Computed values

## VAg₃S₃Se (space group #160)
rMS-RPBEl results
hole mass (harmonic mean over directions): 0.720 m_e

## HfPb2GeO8 (space group Cmm2)
evGW0@r2SCAN results
calculated smallest direct gap: 1.262 eV

## La₂Mg₃Ca (space group #123), in the unit cell of SrMg₃La₂
r2SCAN results
resistivity at 300 K: 63.1 μΩ cm

## Cd₃Mg₂Se₅ (space group #119), biaxially strained by +1% in the (001) plane, cell otherwise fixed
PBEsol+D3 results
energy relative to the unstrained cell: 1.939 meV/atom
mean in-plane stress, positive in tension: 1.138 GPa

## Co₃FeCa₂Si₂P₂ (space group #5), biaxial ε∥ = -1.2%, (001) plane
PBEsol results
lowest optical phonon at the zone centre (negative if imaginary): 172.3 cm⁻¹

## Sn₄Si₃C (space group #156), biaxial ε∥ = +1.5%, (0001) plane
PBEsol results
density of states within about 0.2 eV of the Fermi level: 0.146 states/eV per atom
energy relative to the unstrained cell: 4.904 meV/atom
mean in-plane stress, positive in tension: 2.116 GPa

## V₂ZrS₄Se₂ (space group #164), biaxial ε∥ = -1.5%, (0001) plane
r2SCAN+rVV10 results
volume: 20.0 Å³ per atom

## AlSc₂Y₃N₆ (space group #12)
r2SCAN results
volume: 12.6 Å³ per atom

## TiZrGe (space group #189)
PET-OMat-S (machine-learned potential) results
elastic constant C44: 86.74 GPa
Poisson's ratio (Hill average): 0.276
longitudinal speed of sound in a polycrystal: 5.783 km/s
transverse speed of sound in a polycrystal: 3.217 km/s
elastic Debye temperature: 405.4 K

## Ta6VCr2Co3 (space group Immm)
SevenNet-l3i5 (machine-learned potential) results
remark: without LO-TO splitting
highest zone-center phonon frequency: 226 cm⁻¹

## Cs₂SiH₆ (space group #225)
r2SCAN results
remark: without LO-TO splitting
highest zone-center phonon frequency: 1803 cm⁻¹

## MgCaTe₂ (space group #166), biaxial ε∥ = -3.6%, (0001) plane
ωB97X results
calculated band gap: 6.38 eV

## PtMnO₃ (space group #148)
r2SCAN results
lattice constant a: 5.274 Å
lattice constant c: 14.12 Å
density: 8.732 g/cm³
mean distance to the nearest neighbour: 2.032 Å

## D03 triiron aluminide, biaxial ε∥ = -1%, (001) plane
HSE06 results
net magnetic moment: 2.12 μB per atom
experimental value: unstrained Fe3Al (Fm-3m): saturation moment per atom = 1.3 μB

## Ga₃AlTeSe₂S (space group #6)
r2SCAN+D3(BJ) results
hole mass (harmonic mean over directions): 0.399 m_e
highest zone-centre vibration of the computed cell: 430.3 cm⁻¹
energy of mixing from Ga4TeSe2S and Al4TeSe2S in the Pm structure: 2.809 meV/atom

## WMoSn (space group I4/mmm)
rev-vdW-DF2 results
density of states within about 0.2 eV of the Fermi level: 0.346 states/eV per atom